Computed values

With binary-encounter-Bethe (BEB) theory on Hartree-Fock orbitals with an ωB97M-V threshold, we obtain for gaseous Sn(O2CH) (name: (formato)tin) (remark: not checked against measurements) a σ_ion (total, electron impact, 8 eV) of 0.307 Å², a σ_ion (total, electron impact, 10 eV) of 0.866 Å², a σ_ion (total, electron impact, 12 eV) of 1.41 Å², a σ_ion (total, electron impact, 15 eV) of 2.36 Å², a σ_ion (total, electron impact, 20 eV) of 3.93 Å² and a σ_ion (total, electron impact, 30 eV) of 6.27 Å². With binary-encounter-Bethe (BEB) theory on Hartree-Fock orbitals with an ωB97M-V threshold, we obtain for gaseous ZrF(NMe2) (name: (dimethylamido)fluorozirconium) (remark: not checked against measurements; Hartree-Fock's electronic state may differ from DFT's; a ground state's spin is unsure) a σ_ion (total, electron impact, 8 eV) of 0.581 Å², a σ_ion (total, electron impact, 10 eV) of 1.34 Å², a σ_ion (total, electron impact, 12 eV) of 2.20 Å², a σ_ion (total, electron impact, 15 eV) of 3.41 Å², a σ_ion (total, electron impact, 20 eV) of 5.90 Å² and a σ_ion (total, electron impact, 30 eV) of 9.59 Å².